DFT results

| Formula | Symmetry | experiment | Method | E_f [eV/atom] |
|---|---|---|---|---|
| NbSi2 | P6222 | formation enthalpy = -138.2 kJ/mol | PBEsol on rescaled r2SCAN geometries | -0.7 |